DFT results

## vacuum-separated HfO2 (-111) slab containing 5 cation layers and constructed from the monoclinic structure (space group P21/c), with 2 × (O replaced by NH) on each face per 44 Å² cell
one-shot HSE06 on r²SCAN+rVV10 orbitals and geometries results
remark: not checked against measurements; sensitive to the arrangement of H; the k-mesh can miss a band edge
electron affinity (from the bulk band edge, mean of both faces): 1.07 eV

## freestanding (110)-oriented tetragonal ZrO2 (P42/nmc) thin film with a thickness of 6 cation layers, indexed on a 3.6 × 3.6 × 5.2 Å cell, with 1 × (O replaced by NH) on each face per 26 Å² cell
HSE06 on r²SCAN+rVV10 geometries results
remark: not checked against measurements; it may have no barrier to the lower form; sensitive to the arrangement of H; only metastable; the k-mesh can miss a band edge
electron affinity (from the bulk band edge, mean of both faces): 2.17 eV

## freestanding (001)-oriented rutile GeO2 (P42/mnm) film 10 cation layers thick, bare
one-shot HSE06 on r²SCAN+rVV10 orbitals and geometries results
remark: not checked against measurements; the k-mesh can miss a band edge
electron affinity (from the bulk band edge, mean of both faces): 4.33 eV

## vacuum-separated Hf0.5Zr0.5O2 (100) slab containing 6 cation layers and constructed from the monoclinic structure (space group P21/c), Hf and Zr in alternate planes, with 1 HF taken up on each face per 27 Å² cell
HSE06 on r²SCAN+rVV10 geometries results
remark: not checked against measurements; sensitive to the arrangement of H; the k-mesh can miss a band edge
electron affinity (from the bulk band edge, mean of both faces): 3.73 eV

## freestanding (101)-oriented rutile TiO2 (P42/mnm) film 6 cation layers thick, 2×1 cell, with 2 NH3 taken up on each face per 50 Å² cell
one-shot HSE06 on r²SCAN+rVV10 orbitals and geometries results
remark: not checked against measurements; sensitive to the arrangement of H; one-shot gaps come out too wide in this compound; the k-mesh can miss a band edge
electron affinity (mean of both faces): 1.40 eV
calculated band gap (counting any surface states): 4.04 eV

## free-standing fluorite (Fm-3m) CeO2(110) slab with 4 cation layers, bare
r²SCAN+rVV10 results
remark: not checked against measurements; the k-mesh can miss a band edge
electron affinity (from the bulk band edge, mean of both faces): 3.36 eV

## (100) slab in vacuum with 6 cation layers cleaved from bulk α-PbO2-type SnO2 (space group Pbcn), indexed on a 4.7 × 5.7 × 5.2 Å cell, bare
one-shot HSE06 on r²SCAN+rVV10 orbitals and geometries results
remark: not checked against measurements; a one-shot gap may be too wide; the k-mesh can miss a band edge
electron affinity (from the bulk band edge, mean of both faces): 6.61 eV

## free-standing (100) film of 8 cation layers cut from body-centred tetragonal (P42/mnm) AlN, indexed on a 5.3 × 5.3 × 3.1 Å cell, bare
r²SCAN+rVV10 results
remark: not checked against measurements; the k-mesh can miss a band edge
electron affinity (from the bulk band edge, mean of both faces): 1.72 eV